Within r²SCAN+rVV10, GeSb$_{2}$SeTe$_{3}$ [R3m] is found to have a hole effective mass m$_{h}$* harmonically averaged over directions of 0.632 m0.

Within DFT (PBE), CdPb$_{3}$Te$_{4}$ [C2/m] (remark: doubtful: the gap is so narrow that the bands may be inverted) is found to have a hole effective mass m$_{h}$* harmonically averaged over directions of 0.136 m0.